Computed values

formula; space group; system; functional; remark; result
V₂OH₄; No. 12; -; PBEsol+DMFT; -; "largest paramagnetic-state d-shell local moment at long times 0.471 μB; max. d-shell μ_inst 1.872 μB; mass enhancement m*/m 1.598"
Ca₂Mn₃O₈; No. 12; -; PBEsol+DMFT; not the ground state; "largest paramagnetic-state d-shell local moment at long times 2.948 μB; max. d-shell μ_inst 3.142 μB"
LaRhGa; No. 129; Vac_La⁰ center, calculated in a cell of 24 atoms; PBEsol+DMFT; -; "largest paramagnetic-state d-shell local moment at long times 0.042 μB; max. d-shell μ_inst 1.206 μB"
NbS; P-6m2; Fe substituting for Nb, 5.56% Fe; PBEsol+DMFT; -; "largest paramagnetic-state d-shell local moment at long times 0.454 μB; max. d-shell μ_inst 1.785 μB"
MnCo₂InN; No. 10; Sn_In center, 1/6 substitution; PBEsol+DMFT; not the ground state; "largest paramagnetic-state d-shell local moment at long times 2.970 μB; max. d-shell μ_inst 3.251 μB"
VSn₂; No. 181; (0001) face, film 4.9 angstroms in thickness; PBEsol+DMFT; -; "largest paramagnetic-state d-shell local moment at long times 3.181 μB; max. d-shell μ_inst 3.424 μB"
Ru4Ir4Co; I4/mmm; neutral Ir vacancy, 27-atom cell; PBEsol+DMFT; -; "largest paramagnetic-state d-shell local moment at long times 0.538 μB; max. d-shell μ_inst 1.614 μB"
VW4CN4; P3m1; neutral W vacancy (site 4 of 4), 40-atom cell; PBEsol+DMFT; -; "largest paramagnetic-state d-shell local moment at long times 0.134 μB; max. d-shell μ_inst 1.729 μB"